Within HSEsol, rhombohedral In4P3Sb (space group R3m) is found to have a mean atomic volume of 27.1 Å^3/atom.